{"compound": "TiRh4ZnCdAl", "space_group": "P4mm", "system": "+3% uniaxial strain along [001], other dimensions held", "method": "DFT-PBEsol", "DOS near E_F (about ±0.4 eV) [states/eV per atom]": 0.316, "strain energy per atom [meV per atom]": 9.754, "uniaxial stress (tension positive) [GPa]": 7.420}
{"compound": "tetragonal molybdenum (Mo)", "space_group": "I4/mmm", "method": "DFT-r2SCAN", "DOS near E_F (about ±0.4 eV) [states/eV per atom]": 0.831}
{"compound": "orthorhombic manganese boride (Mn5B6)", "space_group": "Cmmm", "system": "no spin", "method": "DFT-PBEsol", "DOS near E_F (about ±0.4 eV) [states/eV per atom]": 1.068, "ΔE vs. FM start [meV per Mn atom]": 114.4}
{"compound": "Cu2CdSiTe4", "space_group": "Aem2", "method": "DFT-HSE06", "DOS near E_F (about ±0.4 eV) [states/eV per atom]": 0.142}
{"compound": "monoclinic yttrium scandium antimonide (Y5ScSb6)", "space_group": "C2/m", "system": "+0.75% biaxial strain in the (001) plane", "method": "HLE17", "DOS near E_F (about ±0.4 eV) [states/eV per atom]": 0.125}
{"compound": "Ta5S8", "space_group": "C2/m", "system": "+0.8% biaxial strain in the (100) plane", "method": "r²SCAN+D3(BJ)", "DOS near E_F (about ±0.4 eV) [states/eV per atom]": 0.330, "strain energy per atom [meV per atom]": 1.805, "mean in-plane stress (negative in compression) [GPa]": 2.078}
{"compound": "tetragonal Ti8NiZn3 intermetallic", "space_group": "P4/mmm", "method": "HISS", "DOS near E_F (about ±0.4 eV) [states/eV per atom]": 0.509}
{"compound": "Hg6Se5Te", "space_group": "P-3m1", "method": "DFT-PBEsol", "remark": "doubtful", "DOS near E_F (about ±0.4 eV) [states/eV per atom]": 0.396}
{"compound": "monoclinic Sr2Ge3Se8", "space_group": "C2/m", "method": "PBEsol+D3", "DOS near E_F (about ±0.4 eV) [states/eV per atom]": 0.304}
{"compound": "orthorhombic Cu3Co4Ni5 intermetallic", "space_group": "Pmm2", "system": "at 15 GPa", "method": "DFT-r2SCAN", "DOS near E_F (about ±0.4 eV) [states/eV per atom]": 0.904, "spin polarization P close to the Fermi level [%]": -68.03, "maximum atom-resolved spin moment [Bohr magnetons]": 1.948}
{"compound": "tetragonal lead cadmium tin telluride (Pb2CdSnTe4)", "space_group": "P4/mmm", "system": "P4mm order with 57% unlike pairs", "method": "DFT (LDA)", "remark": "doubtful", "DOS near E_F (about ±0.4 eV) [states/eV per atom]": 0.207}
{"compound": "tetragonal yttrium tungsten oxide (YWO4)", "space_group": "I41/a", "method": "DFT-r2SCAN", "DOS near E_F (about ±0.4 eV) [states/eV per atom]": 0.488}
{"compound": "monoclinic zirconium aluminum gallium nitride (Zr6AlGa2N3)", "space_group": "C2/m", "method": "DFT-HSE06", "DOS near E_F (about ±0.4 eV) [states/eV per atom]": 0.306}
{"compound": "monoclinic Sc2Y3SiTe5", "space_group": "C2/m", "system": "+1.6% biaxial strain in the (010) plane, other dimensions held", "method": "N12", "DOS near E_F (about ±0.4 eV) [states/eV per atom]": 0.340}
{"compound": "monoclinic calcium platinum rhodium silicide (Ca2PtRhSi2)", "space_group": "P21/m", "system": "+0.75% biaxial strain in the (001) plane", "method": "DFT-r2SCAN", "DOS near E_F (about ±0.4 eV) [states/eV per atom]": 0.516, "strain energy per atom [meV per atom]": 0.748, "mean in-plane stress (negative in compression) [GPa]": 0.888}
{"compound": "RhCo3Ni2Ga6", "space_group": "I4/mmm", "method": "mBEEF", "DOS near E_F (about ±0.4 eV) [states/eV per atom]": 0.319, "spin polarization P close to the Fermi level [%]": 13.62, "maximum atom-resolved spin moment [Bohr magnetons]": 1.192}